First-principles data

bare α-Al2O3(0001), Cl atom (in Cl3Hf; bonded to Hf, and to Al of the surface; Cl-Hf 2.67 Å, Cl-surface Al 2.30 Å) of the adsorbed product of the step HfCl4 → HfCl3* + Cl*, coverage 0.73 per nm² by HSE06 ΔSCF on r²SCAN+rVV10 geometries (remark: not checked against measurements; the product may have lower forms) -> ΔBE(Cl 2p3/2) vs. Cl bonded to Hf in HfCl₄(g) -1.97 eV
non-polar orthorhombic (Pbcn) HfO2 with Y on 3.12% of the cation sites and Ta on 3.12% of the cation sites, stress-free, one quasi-random Hf30YTaO64 cell by r²SCAN+rVV10 (remark: not checked against measurements) -> energy referenced to the polar Pca21 structure 62.4 meV per formula unit
amorphous In-Ga-Zn-O (In:Ga:Zn = 1:2:1), Zn atom (neighbours O at 1.90, 1.91 and 2.17 Å; H at 1.70 Å; nearest metal In at 3.11 Å; 1.7 Å from the defect) at an O vacancy holding two H (charge +2; as one H on metal and a hydroxyl; the missing O was bonded to 1 In, 2 Ga and 1 Zn; nearest metals Zn at 1.8 Å, In at 2.0 Å, Ga at 2.4 Å, Ga at 2.8 Å and Ga at 3.2 Å) by LAK ΔSCF on r²SCAN geometries (remark: not checked against measurements; a learned potential made the glass; includes a lasting rearrangement of the glass; without the cell's charged background, about 0.2 eV higher per unit of positive charge) -> Zn 2p core-level binding energy shift relative to the Zn average in the defect-free film 0.30 eV
amorphous TiO₂ with 4.1 OH/nm², reaction [C4H9S]* + MoO2Cl2 → Cl* + [C4H9S]MoO2Cl at a full inhibitor layer of butanethiol (bound by BuSH + OH* → C4H9S* + H2O; 2.7 per nm²), less one molecule per cell,, supercell area 1.46 nm², p_gas = 10 Pa by transition-state theory on r²SCAN+rVV10 (remark: not checked against measurements; no saddle was found; one patch of a glass that a learned potential made; the products lie above the transition state; with estimated vibrations) -> log10 γ (γ = reaction probability per collision) at 400 °C 0.0
free pair of neutral nitrogen and magnesium atoms, lowest-energy state found, zero impact parameter, as a function of c.m. collision energy by scalar-relativistic CCSD(T) (remark: not checked against measurements) -> distance of closest approach r0 at E = 3000 eV 0.1601 angstrom
gaseous Hf(OiPr)4, name: tetraisopropoxohafnium by binary-encounter-Bethe (BEB) theory on Hartree-Fock orbitals with an ωB97M-V threshold (remark: not checked against measurements; Hartree-Fock's electronic state may differ from DFT's) -> Maxwellian electron-impact ionization rate coefficient at Te = 2 eV 6.7e-16 m³/s, Maxwellian electron-impact ionization rate coefficient at Te = 3 eV 6e-15 m³/s, Maxwellian electron-impact ionization rate coefficient at Te = 5 eV 4.4e-14 m³/s, Maxwellian electron-impact ionization rate coefficient at Te = 10 eV 2.5e-13 m³/s
Si(111) with one H bonded to every outermost Si atom, etch step (*Si)3SiF + HCl(g) → (*Si)2SiClF + *SiH (HCl breaking the Si-Si back bond), in-plane supercell area: 1.15 nm2 by transition-state theory on rev-vdW-DF2//r²SCAN+rVV10 (remark: r2SCAN+rVV10 missed its lab check on barriers) -> log10 of the rate per empty site in s⁻¹ for gas-phase reactant at 1 Torr crossing the barrier at 25 °C -21.6, log10 of the rate per empty site in s⁻¹ for gas-phase reactant at 1 Torr crossing the barrier at 250 °C -11.1, log10 of the rate per empty site in s⁻¹ for gas-phase reactant at 1 Torr crossing the barrier at 600 °C -5.3, log10 of the rate constant (s⁻¹) from the adsorbed state at 25 °C -15.4, log10 of the rate constant (s⁻¹) from the adsorbed state at 250 °C -3.7
Ru(0001)-(2×2) with 0.25 ML of O in hcp sites, surface Ru atom (bonded to O and 9 Ru, and to Br of the adsorbate; 1.2 Å below the adsorbate-free surface's top heavy atom; one of 3 alike) beside intact adsorbed HfBr4, adsorbate coverage of 0.99 per nm² by r²SCAN ΔSCF on r²SCAN+rVV10 geometries (remark: its lab check passed, but had no case like this; partly dissociated, with a bond stretched by over 18%; a bond of the surface opens) -> Ru 3d5/2 XPS peak position on a Fermi-referenced binding-energy scale calibrated with one measured line 280.08 eV, Ru 3d5/2 core-level shift with respect to the substrate line 0.08 eV, Ru 3d5/2 core-level shift excluding final-state screening, relative to the same line of the substrate 0.18 eV, core-hole screening contribution to the Ru 3d5/2 BE shift relative to the substrate signal -0.10 eV
cyclo-CCHCHCHCH adsorption structure on TiN(100) with N/Ti surface termination by r²SCAN+rVV10//rev-vdW-DF2 (remark: the same calculation in rev-vdW-DF2 missed its lab check) -> ΔEf [CH₄(g)/H₂(g) reference] 6.68 eV
solid C3H6Cl6Si3 (SMILES Cl[Si]1(Cl)C[Si](Cl)(Cl)C[Si](Cl)(Cl)C1), crystal of discrete molecules packed in P-1, 2 f.u. in the primitive cell by r²SCAN+rVV10//rev-vdW-DF2 (remark: the same calculation in rev-vdW-DF2 missed its lab check on differences between like compounds; melting and decomposition are ignored) -> decadic logarithm of the saturation pressure p_sat in Pa at 25 °C -1.4, decadic logarithm of the saturation pressure p_sat in Pa at 75 °C 1.1, decadic logarithm of the saturation pressure p_sat in Pa at 125 °C 2.9, decadic logarithm of the saturation pressure p_sat in Pa at 175 °C 4.3, sublimation temperature at 1 Torr vapor pressure 376 K
3C-SiC, point defect Cᵢ, 3C polytype, charge +1, spin 1/2, about D2 symmetry, nucleus: Si with 4 C at 1.88 to 1.90 Å, 3.49 Å from the atom with the most spin, mean of 4 alike by PBEsol on HSE06 geometries -> integrated spin magnetization in the atom's Voronoi volume 0.001 electrons
Ir self-diffusion along the Σ5 (001) twist grain boundary in fcc Ir by RPBE (remark: the same calculation in r2SCAN missed its lab check) -> vacancy formation energy of Ir 1.08 eV
an adatom of Bi on free-standing monolayer h-BN by r²SCAN+rVV10 (remark: such values missed their lab check) -> transition level ε(0/1+) measured from the VBM 0.12 eV, vacuum-aligned ε(+1/0) -5.92 eV, transition level ε(1−/0) measured from the VBM 4.43 eV, vacuum-aligned ε(0/-1) -1.62 eV
surface reaction CH₃NC(CH₃)NC* + O* ⟶ CH₂NC(CH₃)NC* + OH* on the Rh(111) slab by rev-vdW-DF2 -> r(C···H) of the scissile bond in the transition structure 1.39 angstrom, forming H-O bond distance at the TS 1.31 angstrom, absolute value of the transition-state imaginary frequency, frozen slab 1543 cm^-1, q_ads(TS), net Bader charge -1.06 e, ΔE_ZPE‡ for the forward reaction -0.17 eV
Ru4 on S-deficient monolayer MoS₂ (freestanding, one S vacancy per 16 top S sites), energetically preferred flat adsorption geometry by r²SCAN+rVV10 -> closest Ru···Ru contact within the cluster 2.40 angstrom, d_min to surface S 2.16 angstrom, cluster net charge from Bader analysis 0.74 e, net spin magnetisation of the cluster by Hirshfeld partitioning 3.6 μB, cluster/support interaction energy with the isolated cluster kept at its adsorbed geometry (positive for attraction) 8.12 eV
F-terminated wurtzite ZnO(10-10) with 11.9 F/nm², reaction Zn(CH3CN)* + CH3CN(g) → Zn(CH3CN)2* at a top Zn atom (originally bonded to 4 F and 1 O), in-plane supercell area: 1.34 nm2 by ωB97M-V//r²SCAN+rVV10 (remark: not checked against measurements; the surface is metastable, as it has a lower form) -> ΔE of ligand uptake -0.96 eV
Mo(NH₃)Br₂* → MoBr₂* + NH₃* on the Mo/N-terminated β-Mo₂N(001) surface by r²SCAN+rVV10//rev-vdW-DF2 (remark: this method puts whole depositions too far uphill; the program warned about an electronic state) -> surface reaction energy ΔE, each adsorbate in its own cell 0.07 eV
GaCl₂(H₂O)-SbH₂ (GaSb cluster model) + H2O at TS1 of aqueous Ga-Sb bond cleavage, 3 further explicit waters, in pure water, hydrolysis; at this point: H transfer by ωB97M-V/SMD//B3LYP-D4 -> Ga-Sb Wiberg bond order (bond to the leaving group) 0.85, IAO net charge q(Ga) of the central atom 0.74 e, IAO charge on the leaving Sb 0.51 e
am-Ga₂O₃, Ga atom (neighbours O at 1.86, 1.88, 1.88 and 1.90 Å; nearest metal Ga at 2.89 Å; 4.12 Å from the defect) at an O vacancy holding one H (charge 0; as H on metal; the missing O was bonded to 2 Ga; nearest metals Ga at 1.2 Å, Ga at 2.2 Å, Ga at 3.2 Å, Ga at 3.5 Å and Ga at 3.5 Å) by r2SCAN meta-GGA (remark: not checked against measurements; a learned potential made the glass; this method's Ga and In couplings were 30 to 70% too small in two measured radicals; the isotropic part lacks core polarization; this form is never the stable one in HSE06) -> Fermi contact term of the ⁶⁹Ga nucleus 100 MHz, ⁶⁹Ga principal HFCC (smallest in magnitude) 97.0 MHz, intermediate-magnitude principal value of the ⁶⁹Ga hyperfine tensor 97.0 MHz, largest-magnitude principal component of the gallium-69 hyperfine interaction 106 MHz
the gas-phase reaction GaH2(NHtBu) → GaH2(NH2) + Me2C=CH2 by ωB97M-V//PBE0-D3(BJ) (remark: not checked against measurements) -> ΔH‡_298K for a single step 307.4 kJ mol⁻¹, ΔG‡ (298 K, 1 bar), one step 305 kJ mol⁻¹, ΔG‡ (500 K, 1 bar), one step 304 kJ mol⁻¹, ΔG‡ (700 K, 1 bar), one step 302 kJ mol⁻¹
hydrogen at the coincidence-lattice interface between Ru(0001) and the O-terminated (0001) face of α-quartz SiO₂, one impurity atom per 0.82 nm², near-coincidence match of 13:4 surface cells, in-plane rotation 13.9°, misfit accommodated by straining SiO₂ -0.9% and -0.9% by r2SCAN meta-GGA (remark: not checked against measurements; an idealized interface, with no sites tried inside the SiO2; the fracture surfaces are metastable; the bare oxygen-rich face may have a lower form) -> EFS^seg, bulk Ru interstitial site to Ru fracture surface (negative if bound) -0.95 eV
Hf3Sb [I-4], r2SCAN structure by LAK + Boltzmann transport with a constant relaxation time (remark: the same calculation in r2SCAN missed its lab check on Hall coefficients for a constant mean free path; so anisotropic that a polycrystal's value can lie far from the mean) -> ordinary Hall coefficient R0 at 295 K in a weak field parallel to a (negative for electron-like carriers) -16.8 ×10⁻¹⁰ m³/C, ordinary weak-field Hall coefficient at 295 K with the field along the c axis (negative for electron-like carriers) -5.93 ×10⁻¹⁰ m³/C, direction-averaged ordinary low-field Hall coefficient RH at 295 K (negative for electrons) -13.2 ×10⁻¹⁰ m³/C
an O vacancy in amorphous In-Ga oxide (In:Ga = 1:1), 180-atom sample no. 8 by r2SCAN meta-GGA (remark: a learned potential made the glass; not checked against measurements) -> long-range Em from the lowest-energy site in the +2 charge state 1.66 eV
reaction of [VO₂(H₂O)₄]⁺ with H₂O₂ in water to give [VO(O₂)(H₂O)₄]⁺ and H₂O, ligand, in any protonation state: peroxide by LC-ωPBE-D3(BJ)/SMD//B3LYP-D4 with no outer waters (remark: not checked against measurements, and ωB97M-V/SMD's mean absolute error on binding constants is 8.1 log units) -> log K at 25 °C 6.1
gaseous butylamine (BuNH2), C atom (bonded to 3 H and C), molecule in vacuo by r²SCAN on r²SCAN+rVV10 geometries -> ground-state Bader charge of C 0.06 e, atoms-in-molecules (AIM) charge on C with the core vacancy present and its charge counted -1.09 e
amorphous hydrogenated silicon carbonitride (a-SiCN:H) containing 21 at.% hydrogen (Si₄₆N₃₂C₂₆H₂₈ model), one H2 molecule, energetically preferred site in one glass model, centered 2.34 Å from the nearest atom of the unperturbed network, closest approach H–H at 2.17 Å, guest at rest by r²SCAN+rVV10 (remark: the glass is a bond-switching model; for the intact gas, which may also react with the glass) -> molecular Bader charge -0.01 e, guest molecule bond length 0.748 angstrom, max. glass-atom displacement 0.05 angstrom, glass deformation energy E_def 0.00 eV
amorphous InGaZnO4, O atom (bonded to 2 In and 1 Zn; 3.72 Å from the defect) at an O vacancy holding two H (charge +2; as one H on metal and a hydroxyl; the missing O was bonded to 3 In; nearest metals In at 2.0 Å, In at 2.1 Å, In at 2.3 Å, Zn at 3.1 Å and In at 3.2 Å) by HSE06 on r²SCAN geometries (remark: such values missed their lab check; a learned potential made the glass) -> ¹⁷O quadrupolar coupling constant C_Q 3.46 MHz
vaporization of 1/4 Ir₄F₂₀(s) as IrF₅(g), molecular solid, P21/c, 2 f.u. per primitive cell, assumed isostructural with the rhodium analogue by rev-vdW-DF2 (remark: this method missed its lab check on differences between like compounds) -> ΔZPE of sublimation -5.0 kJ mol⁻¹
5-layer WSe₂ with AbA BcB AbA CaC AcA stacking, site letters run upward through the stack, cations lowercase and anions uppercase by r²SCAN+rVV10 (remark: not checked against measurements) -> change in average atomic-site electrostatic potential from layer 1 to layer 2 (numbered from the bottom up) -38.6 mV, Δne transferred upwards from layer 1 to layer 2 1.35 ×10¹² cm⁻², change in average atomic-site electrostatic potential from layer 2 to layer 3 (numbered from the bottom up) 47.6 mV, Δne transferred upwards from layer 2 to layer 3 -1.46 ×10¹² cm⁻², change in average atomic-site electrostatic potential from layer 3 to layer 4 (numbered from the bottom up) 47.8 mV, Δne transferred upwards from layer 3 to layer 4 -1.45 ×10¹² cm⁻²
Ta [Im-3m], under uniaxial compression along [110], all other stress components relaxed by r2SCAN meta-GGA -> length of the most stretched Ta–Ta bond at 10% compressive strain 3.516 angstrom, length of the most stretched Ta–Ta bond at 11.2% compressive strain 3.561 angstrom, length of the most stretched Ta–Ta bond at 12% compressive strain 3.600 angstrom, length of the most stretched Ta–Ta bond at 12.5% compressive strain 3.628 angstrom, length of the most stretched Ta–Ta bond at 13% compressive strain 3.655 angstrom, length of the most stretched Ta–Ta bond at 14% compressive strain 3.719 angstrom
amorphous SiO₂ with 4.1 OH/nm², reaction O-[C4H12NSi]* + HfCl4 → O-HfCl3* + [C4H12NSi]Cl at a full inhibitor layer of bis(dimethylamino)dimethylsilane (bound by SiMe2(NMe2)2 + H* → SiC4H12N* + C2H7N; 2.1 per nm²), less one molecule per cell,, 1.45 nm² periodic slab model by rev-vdW-DF2//r²SCAN+rVV10 (remark: not checked against measurements; one patch of a glass that a learned potential made; the reference layer relaxed to a lower form; the slab has a lower form) -> TS energy relative to separated reactants 0.80 eV, ETS − EIS, with the adsorbed state as initial state (IS) 1.62 eV, ΔE, separated reactants → adsorbed products -0.06 eV, overall energy change of reaction from isolated reactants to isolated products 0.02 eV
MgO (rock salt), monodomain epitaxial (111) film, misfit strain -1%, R-3m symmetry, a ≤ b ≤ c in pseudocubic notation, at 0 K and constant strain by r²SCAN+rVV10 with PBEsol's Born charges and ε∞ (remark: not checked against measurements; r2SCAN+rVV10 misses the rise in permittivity seen in real (Be,Mg)O films) -> large-signal out-of-plane permittivity over ±1 MV/cm 9.06, P_ind normal to the film (E = 1 MV/cm) 0.71 μC cm⁻², dielectric energy storage density under a field of 1 MV/cm perpendicular to the film 0.36 J/cm³